Compound & Symmetry & Theory & Shear modulus [GPa] & Young's modulus [GPa] \\
\hline
Mg₂Mo₃O₈ & No. 186 & r2SCAN+U & 85 & 219 \\
Ni₃V₂O₈ (nickel orthovanadate) & No. 64 & r2SCAN+U & 71 & 182 \\
MnInGaAlO6 & Pna21 & r²SCAN & 67 & 178 \\
S4O12 & P-421c & r2SCAN+D4 & 6 & 16 \\
Mn₃NdO₁₂V₄ & No. 204 & r2SCAN+U & 98 & 256 \\
Mn₇Sn₄Ti₅ & No. 215 & r²SCAN & 42 & 110 \\
α-Cr₂O₄Sr & - & r²SCAN & 62 & 162 \\
AlCo₃Mn₂ & No. 65 & r²SCAN & 102 & 248 \\
CaCu₃GeO₁₂Tc₃ & No. 148 & r2SCAN+U & 106 & 275 \\
Fe₂N (diiron nitride) & No. 60 & PBEsol & 108 & 285 \\
ordered Mg₀.₄Cd₀.₆S & No. 44 & r2SCAN+rVV10 & 18 & 49 \\
SrMnF6 & R-3 & r2SCAN+U & 10 & 25 \\